When NbPtZn (P-6m2) is calculated with GAM, the energy of formation is -0.33 eV/atom.
We ran PBEsol on RbLiWO<sub>4</sub> (I-4) and found that its energy of formation is -2.26 eV/atom.
When PtPd<sub>2</sub>Al (Fmmm) is calculated with PBEsol, the energy of formation is -0.68 eV/atom.
We ran r2SCAN on KScTi<sub>2</sub>O<sub>6</sub> (Imm2) and found that its energy of formation is -3.19 eV/atom.
When BaSr (Pmmn) is calculated with PET-OMAD-S (machine-learned potential), the energy of formation is 0.01 eV/atom.
We ran r2SCAN on NbRuRhAl (P4mm) and found that its energy of formation is -0.69 eV/atom.
We ran PET-OMat-S (machine-learned potential) on LaMgNi2Ga2 (P-3m1) and found that its energy of formation is -0.48 eV/atom.
We ran mBEEF on ZrTiMn4 (F-43m) (remark: doubtful) and found that its energy of formation is 0.03 eV/atom.
When Na<sub>4</sub>GaI<sub>5</sub> (I4/m) is calculated with r2SCAN, the energy of formation is -1.36 eV/atom.
When Ni<sub>3</sub>CuPt<sub>2</sub> (C2/m) is calculated with r2SCAN, the energy of formation is -0.04 eV/atom.
We ran MACE-MPA-0 (machine-learned potential) on Bi<sub>2</sub>O<sub>2</sub>S (Pnnm) and found that its energy of formation is -1.10 eV/atom.
We ran r2SCAN on EuZn<sub>3</sub>In (I4mm) and found that its energy of formation is -0.32 eV/atom.